{"formula": "CaCd2ZnS4 (calcium cadmium zinc sulfide)", "sg": "R3m", "case": "at the lattice parameters of CaCd2ZnSe4", "xc": "r²SCAN", "remark": "without LO-TO splitting", "highest zone-center phonon [cm-1]": 293}
{"formula": "MnCrB2 (manganese chromium boride)", "sg": "Amm2", "xc": "PBEsol", "magnetic moment [μB/atom]": 0.45}
{"formula": "ZrNb3C4 (zirconium niobium carbide)", "sg": "Pm-3m", "xc": "PET-OMAD-S (machine-learned potential)", "formation energy [eV/atom]": -0.72}
{"formula": "intermetallic CoNi2", "sg": "I4/mmm", "xc": "EAM (force field)", "volume [Å³/atom]": 11.8}
{"formula": "BaIn2TeSe3", "sg": "C2", "case": "-2% biaxial strain in the (100) plane", "xc": "MVS", "calculated band gap [eV]": 2.55}
{"formula": "intermetallic Rh2In2Sn", "sg": "P-3m1", "xc": "HSE06", "volume [Å³/atom]": 19.0}
{"formula": "HgP2", "sg": "P63/mmc", "xc": "rVV10", "formation energy [eV/atom]": 0.02}
{"formula": "CdAl2O4", "sg": "P-42m", "xc": "PBEsol", "remark": "doubtful: two programs disagree under PBEsol", "birefringence (extraordinary less ordinary index)": 0.042}
{"formula": "Rb2ZrCl2I4", "sg": "C2/m", "case": "(001) biaxial strain, ε∥ = +1.5%, ε⊥ = 0", "xc": "HSE06", "calculated band gap [eV]": 2.97}
{"formula": "Ca2MgNBi", "sg": "P4/mmm", "case": "at the lattice parameters of Ca2MgNSb", "xc": "WC", "remark": "without LO-TO splitting", "highest zone-center phonon [cm-1]": 448}
{"formula": "intermetallic ScPt6Al", "sg": "P4/mmm", "xc": "r²SCAN", "resistivity from phonons at 300 K (in the basal plane) [μΩ cm]": 21.30, "resistivity from phonons at 300 K (along c) [μΩ cm]": 24.08, "electron-phonon coupling constant λ": 0.373, "electrons' mean free path at 300 K [nm]": 5.937}
{"formula": "Ba3Al2WO9 (barium aluminum tungsten oxide)", "sg": "P-3m1", "xc": "r2SCAN+D3(BJ)", "formation energy [eV/atom]": -3.10}